Within transition-state theory on rev-vdW-DF2//r2SCAN+rVV10 (no better than guessing on published processes), the initial uptake of isopropoxodimethylaluminium with no inhibitor on Cu(111) (bare) against a-Si<sub>3</sub>N<sub>4</sub> terminated by NH<sub>2</sub> at 4.3 per nm² and NH at 4.3 per nm² (precursor gas at 10 Pa) (remark: this method missed its lab check on sticking probabilities; first steps on ideal surfaces, not a film's selectivity; one patch of a glass that a learned potential made; the limits are for a further step that takes 1 s or no time; the slab has a lower form; this approach missed its lab check on selectivity; uptake on Cu(111) may be too high) is found to have a lower bound on log10(r<sub>uptake</sub> on Cu(111) / r<sub>uptake</sub> on Si<sub>3</sub>N<sub>4</sub>) at 250 °C of -1.3, a lower bound on log10(r<sub>uptake</sub> on Cu(111) / r<sub>uptake</sub> on Si<sub>3</sub>N<sub>4</sub>) at 350 °C of -1.9, an upper limit of the common logarithm of the uptake rate on Cu(111) divided by that on Si<sub>3</sub>N<sub>4</sub>, 250 °C of 0.0 and an upper limit of the common logarithm of the uptake rate on Cu(111) divided by that on Si<sub>3</sub>N<sub>4</sub>, 350 °C of -0.4.